Simulation summary

formula & space group & system & theory & remark & result \\
\hline
gas-phase reaction PMe2(NHMe) → PMe2 + NHMe & - & - & a collision-limit estimate on ωB97M(2)//PBE0-D3(BJ) & not checked against measurements & upper bound on log10(k∞/s⁻¹) at 200 °C -16.3; upper bound on log10(k∞/s⁻¹) at 300 °C -10.2; upper bound on log10(k∞/s⁻¹) at 400 °C -5.9 \\
interstitial H near the interface of SiO2 on Si(001) under 1.5% biaxial compression & - & depth of 5.7 Å in amorphous SiO2 from interface 1, 1 O neighbor(s) in charge state +1, 1 Si neighbor(s) in charge state -1 & HSE06 hybrid DFT & one site in one model; this method missed its lab check; includes rebonding & 1D configuration coordinate offset ΔQ, charge states +1/-1 6.2 amu^½ Å \\
clean m-HfO2(-111) & - & surface O atom (bonded to H and 2 Hf; 0.1 Å above the adsorbate-free surface's top heavy atom) beside reacted acetylacetone (enol) (split into C5H7O2 (on Hf) and H (on O)), θ = 0.76 nm⁻² & r2SCAN+rVV10 & other products may be lower & d(O–H) 0.97 Å; O-Hf bond length (min) 2.15 Å; distance from O to its farthest bonded Hf neighbor 2.20 Å \\
an O vacancy near the interface of amorphous SiO2 on amorphous InGaZnO4 (model 2) & - & 1.8 Å into the amorphous SiO2 from interface 1, total charge 0, reaction: Si-Si + HF → Si-F + H-Si & r2SCAN+rVV10 + transition-state theory with a kT/h prefactor & one path at one site in one model; may include a change elsewhere in the stack; the reactants have a lower arrangement; not checked against measurements & base-10 logarithm of the zero-point-corrected forward rate in s⁻¹ at 125 °C 1.8; base-10 logarithm of the zero-point-corrected forward rate in s⁻¹ at 400 °C 6.5 \\
monoclinic Ga2O3 & - & Mg_Ga-C_O complex, most favourable atomic arrangement for each defect charge & HSE06 hybrid DFT & the pair may not be bound; not checked against measurements & variation in defect formation energy with Fermi level at the top of the valence band, charge state -1, isotropic volume change of -1.5% 152 meV; variation in defect formation energy with Fermi level at the top of the valence band, charge state -1, isotropic volume change of +1.5% -152 meV; ΔE_form (+2% biaxial strain, (001) plane, q = -1, EF at VBM) -716 meV; change in defect formation energy at -1% strain under uniaxial stress along [100], charge state -1, Fermi level at the VBM 139 meV; change in defect formation energy at +1% strain under uniaxial stress along [100], charge state -1, Fermi level at the VBM -136 meV \\
gas-phase dissociative electron attachment e⁻ + Mn(iPr-amd) → Mn + iPr-amd⁻ & - & iPr-amd: N,N'-diisopropylacetamidinato & PBE0-D3(BJ)//ωB97X-D3(BJ) & not checked against measurements & thermodynamic energy threshold E_thr at 0 K 1.14 eV \\
Al-terminated θ-CuAl2(110) / 4 atomic planes of rock-salt TiN(001) / Al-terminated θ-CuAl2(110) junction & - & written from the bottom layer up, lattice-matched with 5:12:5 surface cells, strains up to 2.8%, close-packed rows misoriented by 16° at the lower interface and 16° at the upper & DFT (PBEsol) & the same calculation in r2SCAN missed its lab check; an idealized interface; a lower structure may exist & work of adhesion, TiN and upper CuAl2 1.31 J/m^2 \\
wurtzite CdSe & P63mc & Zn_i & HSE06 hybrid DFT & a further charge may be stable; a lower state may be missing; the guest may have taken a host atom's site; this method missed its lab check & most positive thermodynamically stable charge state 2 e \\
transition state in the aqueous oxidation of the Ge-H bond of GeH2(SiH3)-H (a cluster model of SiGe) by H2O2 & - & 3 further explicit waters, etchant at 1 mol/L, one-step oxidation; at this point: Ge-O forms, H-O forms, Ge-H breaks, O-O breaks and 4 H transfers & B3LYP-D4/C-PCM & - & Ge-H bond distance (bond to the leaving group) 1.678 Å; imag. freq. (abs. value) 856 1/cm; length of the forming Ge–O bond 2.931 Å; entering group–reaction centre–leaving group angle 9 deg \\
gaseous TiO⁻ & - & anion of: titanium monoxide & ωB97M-V//ωB97X-D3(BJ) & - & ground state multiplicity M 2 \\
bare TiN(100) & - & reaction Mo(C6H6)2 → C12H11Mo* + H* (by C-H scission, on the surface's metal atoms) at a full inhibitor layer of aniline (bound by aniline → C6H6N* + ½ H2; 4.5 per nm²), 1.78 nm² cell & r2SCAN+rVV10 & not checked against measurements; a spectator ligand has slipped on or left its metal & transition-state energy relative to the adsorbed state 4.18 eV \\
dissociative electron attachment to gas-phase PBr producing P⁻ and Br & - & - & B2GP-PLYP-D3(BJ)//ωB97X-D3(BJ) & not checked against measurements & thermodynamic energy threshold E_thr at 0 K 2.04 eV \\